When Al4HfZrC5 (R3m) is calculated with optB88-vdW, the density of electronic states g(E) within roughly 0.4 eV on either side of the Fermi level is 0.156 states/eV per atom.
When Hᵢ⁰ in tetragonal ZrN (I4/mmm) (biaxial ε∥ = -3% on (001), 32 atoms/cell) is calculated with LDA, the density of electronic states g(E) within roughly 0.4 eV on either side of the Fermi level is 0.291 states/eV per atom.